Computed values

The band of the antisymmetric N-H stretch of weakly hydrogen-bonded NH2 bonded to Si (one mode per cell) at the reacting site after the step N-H* + SiMe3(NMe2) → N-SiMe3* + HNMe2 on amorphous Si3N4 with 4.3 NH2 and 4.3 NH per nm² (1.2 nm² cell) was studied in rev-vdW-DF2 (remark: such values missed their lab check in r2SCAN+rVV10; one small patch, and a learned potential made the glass; the product may have lower forms), where its band position (harmonic approximation) equals 3418 1/cm.

Within LAK ΔSCF on r2SCAN geometries, a metal with a share of the trapped electrons at an O vacancy (charge 0) in low-density a-InGaZnO₄ (ρ = 5.53 g/cm³) (remark: not checked against measurements; a learned potential made the glass; some sites may ionize in a larger cell; some sites include a lasting rearrangement of the glass) is found to have a ΔBE(In 3d) relative to the In mean in the defect-free film (max of 26 In sites) of 0.59 eV, a 1σ scatter in ΔEB(In 3d) over 26 sites where the atom is In of 0.33 eV and an In 3d ⟨ΔEb⟩ over the 3 sites with bonds to 5 O (zero at the mean In binding energy of the film without defects) of -0.28 eV.